## monoclinic CdMg₅O₆(111) surface (space group C2/m), Mg₂O termination above O, from the bulk band edges
DFT (r2SCAN) results
E_vac − E_CBM: 1.33 eV

## orthorhombic SnB₄S₇(100) surface (space group Pmn2₁), a half layer of SnS termination above BS₂, from the bulk band edges
hybrid DFT (HSE06) results
E_vac − E_CBM: 2.78 eV

## tetragonal Sc₂Cu₂Sr₃O₅S₂(001) surface (space group I4/mmm), a half layer of Cu termination above S, from the bulk band edges
hybrid DFT (HSE06) results
E_vac − E_CBM: 2.52 eV

## tetragonal AlCd₂AgSe₄(110) surface (space group I4̄2m), Se termination above 2 Cd, from the bulk band edges
r2SCAN+rVV10 results
E_vac − E_CBM: 4.71 eV

## MgSnN2 (space group Pna21), (100) surface, ending in MgSnN2 over MgSnN2, from the bulk band edges
hybrid DFT (HSE06) results
E_vac − E_CBM: 3.67 eV

## monoclinic TmO₂H₂Cl(101̄) surface (space group P2₁/m), O termination above H, from the bulk band edges
hybrid DFT (HSE06) results
remark: 4f levels left out
E_vac − E_CBM: 1.04 eV

## orthorhombic Cu₂SrO₃(001) surface (space group Cmmm), a half layer of Sr termination above Cu₂O₃, from the bulk band edges
hybrid DFT (HSE06) results
E_vac − E_CBM: -0.28 eV

## orthorhombic Nb₈BaO₁₄(110) surface (space group Pbam), Nb termination above 2 O, from the bulk band edges
hybrid DFT (HSE06) results
E_vac − E_CBM: 3.96 eV